DFT results

With DFT-r2SCAN, we obtain for H at a vacancy trap on the Mo sublattice of molybdenum monophosphide (space group P-6m2) (H adjacent to 2 Mo, relative to the vacancy-free host and H2 gas, pure Mo as reservoir for the removed Mo) (remark: not checked against measurements) a solution energy E_sol excluding zero-point energy of 2.31 eV and a dissolution energy including zero-point vibrational energy of 2.36 eV.
With PBE0-D3(BJ)//ωB97X-D3(BJ), we obtain for gaseous RhMeF⁺ (triplet, cation of: fluoro(methyl)rhodium) (remark: the singlet is spin-contaminated, so the true gap may differ much) an electronic energy of the singlet state with respect to the triplet state of 0.20 eV.
Calculations on charge-compensated Sm-doped tetragonal Hf0.5Zr0.5O2 (P42/nmc) with Sm on 18.8% of cation sites and vacancies on 4.69% of O sites (fully relaxed, single Hf13Zr13Sm6O61 SQS) with r²SCAN+rVV10 (remark: not checked against measurements; the tetragonal cell is distorted, and is tetragonal only on average; nearer to cubic than to tetragonal) yield an isotropic aggregate bulk modulus, (K_V + K_R)/2 of 210 GPa and a shear modulus (Voigt–Reuss–Hill average) of 86 GPa.
With r²SCAN+rVV10, we obtain for tetragonal (P42/nmc) Hf0.5Zr0.5O2 with uncompensated O vacancies on 1.56% of the O sites (0% biaxial strain relative to the polar phase's (001) plane, lowest-energy orientation for this phase, one Hf16Zr16O63 SQS cell) an average transverse effective charge Z*_T of Hf of 5.34 e, an average transverse effective charge Z*_T of Zr of 5.26 e and an average transverse effective charge Z*_T of O of -2.69 e.
Calculations on the gas-phase dissociative ionization e⁻ + AlCl3(NH3) → AlCl2(NH3) + Cl⁺ + 2 e⁻ with PBE0-D3(BJ)//ωB97X-D3(BJ) (remark: not checked against measurements) yield a thermodynamic threshold (T = 0 K) of 18.19 eV.
Calculations on the reaction O-H* + Si(nPr)Cl3 → O-SiCl3* + C3H8 (first ligand exchange) on low-cristobalite SiO2(101) with 4.9 single silanol groups per square nanometre (A = 1.63 nm² per surface cell) with transition-state theory on RPBE//r²SCAN+rVV10 (remark: r2SCAN+rVV10 missed its lab check on barriers) yield a log₁₀ of the rate of crossing the barrier from the gas, per free site, in s⁻¹, at p = 1 Torr and T = 100 °C of -35.5, a log₁₀ of the rate of crossing the barrier from the gas, per free site, in s⁻¹, at p = 1 Torr and T = 200 °C of -28.2, a log₁₀ of the rate of crossing the barrier from the gas, per free site, in s⁻¹, at p = 1 Torr and T = 300 °C of -23.5 and a log₁₀ of the rate of crossing the barrier from the gas, per free site, in s⁻¹, at p = 1 Torr and T = 400 °C of -20.1.
Calculations on the gas-phase reaction GaH2(SiH3) → GaH(SiH3) + H with a collision-limit estimate on ωB97M(2)//PBE0-D3(BJ) (remark: not checked against measurements) yield an upper-bound log10 k(p→∞) at 200 °C, with k in s⁻¹ of -20.0, an upper-bound log10 k(p→∞) at 300 °C, with k in s⁻¹ of -13.7 and an upper-bound log10 k(p→∞) at 400 °C, with k in s⁻¹ of -9.2.
Calculations on an O atom (bonded to 2 In and 2 Ga; 3.05 Å from the defect) at an O vacancy holding two H (charge +2; as one H on metal and a hydroxyl; the missing O was bonded to 1 In and 2 Ga; nearest metals Ga at 2.0 Å, In at 2.0 Å, Ga at 2.5 Å, Zn at 3.5 Å and Ga at 3.5 Å) in amorphous In-Ga-Zn oxide (In:Ga:Zn = 2:3:1) with HSE06 on r²SCAN geometries (remark: such values missed their lab check; a learned potential made the glass) yield a C_Q(¹⁷O) of 2.84 MHz.
With CCSD(T)//ωB97X-D3(BJ), we obtain for the gas-phase dissociative ionization e⁻ + CoMe(CO)2 → CoMe(CO)⁺ + CO + 2 e⁻ (remark: not checked against measurements; a large triples correction) a thermodynamic threshold (T = 0 K) of 8.83 eV.
Calculations on the removal of one surface atom as HfF4(g) on OH-covered m-HfO2(001) with 7.6 nm⁻² bridge-bonded OH, after one-for-one F-for-OH exchange of 7.6 OH nm⁻² (surface area of 1.05 nm² per cell) with RPBE//r²SCAN+rVV10 (remark: not checked against measurements; an upper bound) yield an energy of removal at the most favourable site found, using surface ligands where any are needed of 3.52 eV.
With DFT-r2SCAN, we obtain for the (V_{Si} + P_{Si}) complex in β-trisilicon tetranitride (charge -3, Cs symmetry, local vibrational mode: the 3rd highest of 3 found about its light atoms, mostly of atoms other than the defect's P, in a phonon gap) (remark: its lab check passed, but had no case like this; further local modes may be missing; may lie within the host's longitudinal optical band) a change in harmonic vibrational frequency upon ¹⁵N labeling of one ¹⁴N located 1.72 Å from the P of the defect of -12.6 cm⁻¹.
Calculations on amorphous indium zinc oxide (In:Zn = 1:3 in atomic ratio) with interstitial fluorine (fluoride site in the -1 state, F bound to 3 Zn (2.09, 2.10, 2.21 Å), E_F at the CB edge, vs. ½F2) with DFT-r2SCAN (remark: a learned potential made the glass; not checked against measurements; one site in one model) yield a defect formation energy E^f[X^q] for q = -1 of -2.80 eV.
Calculations on the gas-phase dissociative ionization e⁻ + AsCl2(NEtMe) → AsCl(NEtMe)⁺ + Cl + 2 e⁻ with r²SCAN-D4//ωB97X-D3(BJ) (remark: not checked against measurements) yield a thermodynamic threshold (T = 0 K) of 10.00 eV.
With B2GP-PLYP-D3(BJ)//ωB97X-D3(BJ), we obtain for the gas-phase dissociative electron attachment e⁻ + PO(OH) → PO + OH⁻ (remark: not checked against measurements) a thermodynamic threshold (T = 0 K) of 2.93 eV.
Calculations on chlorine incorporated in place of oxygen in an amorphous oxide of In, Ga and Zn in the atomic ratio 1:2:1 (charge -1, as a chloride ion, with two electrons trapped near it, with Cl bonded to Zn at 2.34 Å, Ga at 2.41 Å) with DFT-r2SCAN (remark: a learned potential made the glass; in a larger cell the conduction band may take its electrons) yield an ω_max of the defect (harmonic, host fixed) of 252 cm⁻¹ and a net Bader charge of that chlorine atom of -0.66 e.
With ωB97M-V//ωB97X-D3(BJ), we obtain for the electron-induced dipolar dissociation of gaseous MnO2Cl into O⁻ and rearranged MnOCl⁺ (remark: not checked against measurements; unsure, as CCSD(T) disagrees; a ground state's spin is unsure) a thermodynamic threshold (T = 0 K) of 11.53 eV.
Calculations on W at the Ir(111)/α-quartz SiO2(0001) coincidence interface with O-terminated SiO2 (solute coverage 1 atom per 0.83 nm², 13:4 coincidence cell, 13.9° rotation, SiO2 strained -0.4% and -0.4%) with DFT-PBEsol (remark: the same calculation in r2SCAN missed its lab check; an idealized interface, with no sites tried inside the SiO2; the partner has distorted; the fracture surfaces are metastable; the bare oxygen-rich face may have a lower form) yield a free-surface minus interface segregation energy per solute atom (Rice-Wang, negative = embrittling), with the solute on the Ir fracture surface of 0.86 eV.
With ωB97M-V//PBE0-D3(BJ), we obtain for the gas-phase reaction MoF5 + SiH4 → MoHF4 + SiH3F (remark: not checked against measurements) a Δ‡H (one step, 298 K, from separated reactants) of 45.7 kJ mol⁻¹, an apparent Gibbs free energy barrier of the single step at 298 K and 1 bar, relative to infinitely separated reactants of 91 kJ mol⁻¹, an apparent Gibbs free energy barrier of the single step at 500 K and 1 bar, relative to infinitely separated reactants of 121 kJ mol⁻¹ and an apparent Gibbs free energy barrier of the single step at 700 K and 1 bar, relative to infinitely separated reactants of 152 kJ mol⁻¹.
Calculations on an O atom (bonded to 2 In, 1 Ga and 1 Zn; 3.69 Å from the defect) at an O vacancy holding one H (charge -1; as H on metal; the missing O was bonded to 1 In, 1 Ga and 1 Zn; nearest metals Ga at 1.4 Å, In at 1.7 Å, Zn at 2.2 Å, Zn at 3.3 Å and In at 3.5 Å) in glassy InGaZnO4 with DFT-r2SCAN (remark: such values missed their lab check; a learned potential made the glass; metals trap two of the electrons, and in HSE06 such forms are almost never as stable as charge +1) yield a C_Q(¹⁷O) of -2.49 MHz and a quadrupole asymmetry parameter η of 0.69.
Calculations on Na on Cu's site in CuAl2 (space group I4/mcm) (rich limits set by the pure elements or spontaneous vacancies, ignoring other compounds) with RPBE on r²SCAN geometries (remark: not checked against measurements) yield a solution energy of Na under Cu-rich conditions, relative to bulk Na of 2.87 eV and a solution energy of Na under Al-rich conditions, relative to bulk Na of 2.42 eV.
With PBEsol on rescaled r²SCAN geometries, we obtain for a free-standing 0.61 nm thick (110) film of NiAl (space group Pm-3m) (3 atomic layers, with 8.6 H atoms/nm² adsorbed in an ordered layer on the top face, 300 K, current along [1-10]) (remark: not checked against measurements) a ballistic Landauer conductance per unit width at μ − E_F = -0.2 eV of 5.41 G₀/nm, a ballistic Landauer conductance per unit width at μ − E_F = -0.1 eV of 5.87 G₀/nm, a ballistic Landauer conductance per unit width at μ − E_F = +0.1 eV of 6.54 G₀/nm and a ballistic Landauer conductance per unit width at μ − E_F = +0.2 eV of 6.20 G₀/nm.
With RPBE, we obtain for the Rh-Rh contact between fcc (111) faces with interfacial O at 7.1 at/nm² (stacking from bottom to top, close-packed rows parallel, leads aligned) (remark: the same calculation in r2SCAN missed its lab check; an idealized interface; a lower structure may exist) a work of separation W_sep at the weakest plane of 1.58 J m⁻².
With ωB97M-V/SMD//B3LYP-D4, we obtain for the third intermediate in the aqueous cleavage of the Si-N bond of Si(OSiH3)(NH2)2-NHSiH3 (a cluster model of silicon oxynitride) by water (helped by H3PO4) (3 further explicit waters, etchant at 1 mol/L, associative path; at this point: adduct) a Si-N Wiberg bond order (bond to the leaving group) of 0.66, an IAO charge on the central Si atom of 1.74 e and a charge of the departing N atom in the intrinsic atomic orbital basis of -1.19 e.
Calculations on *MoOF3 → *MoOF2 + *F on Mo(110) predosed with oxygen to 10.7 atoms nm⁻² (in-plane cell area 1.12 nm²) with harmonic transition-state theory on r²SCAN+rVV10//rev-vdW-DF2 (remark: the same calculation in rev-vdW-DF2 missed its lab check on clean surfaces' barriers; the layer rearranges into a higher form than its reference, and a lower one may exist; the layer has a lower arrangement that the search missed) yield a log10(k_1/s⁻¹), forward step, T = 200 °C of 4.4, a log10(k_1/s⁻¹), forward step, T = 300 °C of 5.9 and a log10(k_1/s⁻¹), forward step, T = 400 °C of 6.9.